Compound, System, Theory, Remark, Si-H Wiberg bond order (bond to the leaving group), Intrinsic atomic orbital charge on the central Si [e], Intrinsic atomic orbital charge on the leaving H [e]
second transition state in the aqueous oxidation of the Si-H bond of Si(OSiH3)3-H (a cluster model of silicon's native oxide) by HO2⁻, "3 further explicit waters, etchant at 1 mol/L, multistep oxidation; at this point: H-O forms, Si-H breaks, O-O breaks and H transfer", ωB97M-V/SMD//B3LYP-D4, "probably too high, as this functional overestimates saddles with a long O-O bond", 0.49, 1.71, -0.17
second transition state in the aqueous oxidation of the Si-H bond of Si(OSiH3)3-H (a cluster model of silicon's native oxide) by H2O2 with HCl, "3 further explicit waters, etchant at 1 mol/L, its parts already together, multistep oxidation; at this point: H-O forms, Si-H breaks and O-O breaks", ωB97M-V/SMD//B3LYP-D4, -, 0.61, 1.67, -0.21